Calculated properties

Q: What does r2SCAN give for the (100) surface of MgPt5Pd2 (space group I4/mmm) (7.8 Å film)?
A: The surface energy γ is 1.98 J m-2.

Q: What does HSE06 give for InRuLa₃ (101̄0) (space group P6₃/mmc) (6.5 Å film) (remark: doubtful: it includes the strain energy of another functional's geometry)?
A: The surface energy γ is 0.64 J m-2.

Q: What does PBEsol give for ZrYP₂ (112̄0) (space group R3̄m) (13.3 Å film)?
A: The surface energy γ is 1.67 J m-2.

Q: What does HSE06 give for Al₄Cu₂Ir₂Ru (1 0 0) (space group I4̄m2) (4.0 Å film) (remark: doubtful: it includes the strain energy of another functional's geometry)?
A: The surface energy γ is 0.85 J m-2.